DFT results

hybrid DFT (HSE06) run on AgNbO3 in R3c finished: calculated band-gap energy = 3.49 eV; vs measured: AgNbO3 (phase not stated): band gap 2.9 eV
DFT (r2SCAN) run on NdZn2Al2 in I4/mmm (remark: 4f levels left out) finished: calculated band-gap energy = 0.00 eV
hybrid DFT (HSE06) run on Pb12Bi2Se15 in I4/m finished: calculated band-gap energy = 0.89 eV
r2SCAN+rVV10 run on W3Sb in Pm-3n finished: calculated band-gap energy = 0.00 eV